First-principles data

[DFT (LDA)] PbHgS2 [Amm2], at 4 GPa: V/N = 21 A^3/atom